Computed values

Calculations on the reaction [C6H5FN]* + HfCl4 → Cl* + [C6H5FN]HfCl3 at a full inhibitor layer of FC6H4NH2 (bound by FC6H4NH2 + OH* → C6H5NF* + H2O; 3.3 per nm²), less one molecule per cell, on amorphous HfO₂ surface with an OH density of 6.7 nm⁻² (supercell area 1.19 nm², p_gas = 10 Pa) with transition-state theory on ωB97M-V//r2SCAN+rVV10 (remark: not checked against measurements; from a constrained structure, not a true saddle; one patch of a glass that a learned potential made; with estimated vibrations) yield a log10 of the first-order rate constant for reaction of the adsorbed species, in s⁻¹, at 250 °C of -3.9.
With transition-state theory on rev-vdW-DF2//r2SCAN+rVV10, we obtain for the reaction [C4H9S]* + Hf(NEtMe)4 → NEtMe* + [C4H9S]Hf(NEtMe)3 (Hf(NEtMe)4 = tetrakis(ethylmethylamido)hafnium) at a full inhibitor layer of butanethiol (bound by BuSH → C4H9S* + ½ H2; 6.1 per nm²), less one molecule per cell, on bare W(110) surface (supercell area 1.48 nm², p_gas = 10 Pa) (remark: not checked against measurements; from a constrained structure, not a true saddle; the reference layer relaxed to a lower form; with estimated vibrations) a log10 of the first-order rate constant for reaction of the adsorbed species, in s⁻¹, at 250 °C of -68.2.
Calculations on the reaction [C7H5O2]* + MoCl5 → Cl* + [C7H5O2]MoCl4 at a full inhibitor layer of benzoic acid (bound by PhCOOH + OH* → C7H5O2* + H2O; 3.4 per nm²), less one molecule per cell, on amorphous SiO₂ surface with an OH density of 4.1 nm⁻² (supercell area 1.45 nm², p_gas = 10 Pa) with transition-state theory on HSE06-D3(BJ)//r2SCAN+rVV10 (remark: not checked against measurements; one patch of a glass that a learned potential made; the slab has a lower form; with estimated vibrations) yield a log10 of the first-order rate constant for reaction of the adsorbed species, in s⁻¹, at 400 °C of -4.4.
Calculations on the reaction Ru(tmm)(CO)3 → Ru(tmm)(CO)2* + CO* (Ru(tmm)(CO)3 = tricarbonyl(trimethylenemethane)ruthenium) at a full inhibitor layer of methanesulfonic acid (bound by MeSO3H → CH3SO3* + ½ H2; 5.4 per nm²) on bare Cu(111) (1.48 nm² cell, gas at 10 Pa) with transition-state theory on rev-vdW-DF2//r2SCAN+rVV10 (remark: not checked against measurements; a higher saddle may lie on the way; a surface atom is drawn up, over an unknown barrier; an unconfirmed saddle; the inhibitors move aside, over an unknown barrier; the reference layer relaxed to a lower form; with estimated vibrations) yield a log10 of the first-order rate constant for reaction of the adsorbed species, in s⁻¹, at 250 °C of -5.9.
Calculations on the reaction AlH3(NMe3) → AlH2(NMe3)* + H* (AlH3(NMe3) = trihydrido(trimethylamine)aluminium) at a full inhibitor layer of (dimethylamino)trimethylsilane (bound by SiMe3(NMe2) → SiC5H14N* + ½ H2; 1.9 per nm²), less one molecule per cell, on bare Ru(0001) (1.57 nm² cell, gas at 10 Pa) with transition-state theory on optB88-vdW//r2SCAN+rVV10 (remark: not checked against measurements; an unconfirmed saddle; with estimated vibrations) yield a log10 of the first-order rate constant for reaction of the adsorbed species, in s⁻¹, at 250 °C of 12.8 and a log10 of the fraction of impinging molecules that react at 250 °C of 0.0.